Calculated properties

compound, method, shortest nearest-neighbour distance across the interface [Å], interface dipole potential step ΔV [eV]
Y2BiO2(001)/BaSnO3(100), r2SCAN+rVV10, 2.29, 1.33
TaB2(0001)/ZnSiAs2(101), r2SCAN+rVV10, 2.52, 0.166
Fm-3m Ni(100) on Fm-3m CaO(100), r2SCAN+rVV10, 2.14, 3.12
HfTe2(0001)/BeTe(110), r2SCAN+rVV10, 3.77, 0.119